PBEsol run on BaZnAl3, (100)-oriented film, thickness ≈ 13 Å, Cd substituted for the outermost Zn finished: E_vac − EF = 3.61 eV
r²SCAN run on La2Rh3Co2B4 [Fmmm] finished: near-Fermi-level density of states (DOS, window half-width ≈ 0.4 eV) = 0.375 states/eV per atom
PBEsol run on Ta3NbC2N2 [#187], neutral missing Nb atom, 32-atom supercell finished: near-Fermi-level density of states (DOS, window half-width ≈ 0.4 eV) = 0.417 states/eV per atom
PBEsol run on Zn4SSePoTe [#82] finished: orientationally averaged effective hole mass (harmonic average) = 0.137 mₑ, G_Hill = 24.88 GPa, aggregate Young's modulus Y (VRH) = 65.11 GPa, Γ-point frequency of the computational cell's topmost phonon branch = 273.1 cm^-1, formation energy referenced to the I-42m phases of Zn4SSeTe2 and Zn4SSePo2 = 1.191 meV/atom, Poisson's ratio (Voigt–Reuss–Hill average) = 0.308
N12 run on Pt3Pd2 [#139] finished: near-Fermi-level density of states (DOS, window half-width ≈ 0.2 eV) = 1.962 states/eV per atom
LDA run on Ge4Si11C [#8], neutral interstitial H, 32-atom supercell, referenced to the pure elements (remark: doubtful: it includes the strain energy of another functional's geometry) finished: energy of formation = -0.67 eV
mBEEF run on Pt2Co3Cu3 [C222] (remark: doubtful: the cell isn't fully relaxed) finished: calculated electronic band gap = 0.00 eV
r2SCAN+SOC run on Zr3Ti2Ag [#123], (110) surface plane, t_film = 4.3 Å finished: E_vac − EF = 3.87 eV